DFT results

GeS2 (P4_2/nmc), +1.2% [100]/[001] shear strain | r²SCAN+D3(BJ) | calculated direct gap Eg,dir: 1.787 eV
CaCu2SiS4 (I-42m) | HSEsol | calculated direct gap Eg,dir: 3.127 eV
HgSiF6 (R-3) | HSE03 | calculated direct gap Eg,dir: 5.271 eV
wakefieldite (O4VY) | DD-r²SCANH | calculated direct gap Eg,dir: 5.573 eV; vs lab value: band gap 3.8 eV
In2N5Sc2Y (I4/mmm) | SOGGA11 | calculated direct gap Eg,dir: 0.761 eV
Al3AsNP (Imm2), under uniaxial strain of +1% in the [010] direction | r²SCAN0 | calculated direct gap Eg,dir: 2.170 eV
ordered Sc0.5In0.25Ga0.25N (P3m1), +1.6% [0001] uniaxial strain, lateral dimensions fixed | vdW-DF-C09 | calculated direct gap Eg,dir: 1.352 eV
ordered Mg0.25Cd0.5Zn0.25O (R3m) | HSE06 | calculated direct gap Eg,dir: 1.489 eV
AuLa2LiO2Te2 (P-4m2), under biaxial strain of +0.75% in the (001) plane | r2SCAN | calculated direct gap Eg,dir: 1.693 eV
InGa6P7 (I-4m2) | HSE06 | calculated direct gap Eg,dir: 2.197 eV
In4Al2As3Sb3 (P3m1), on the lattice of In4Al2P3Sb3 | HISS | calculated direct gap Eg,dir: 0.699 eV
ordered Cs0.5K0.5GeF3 (Pm) | PBE0-1/3+SOC | calculated direct gap Eg,dir: 6.276 eV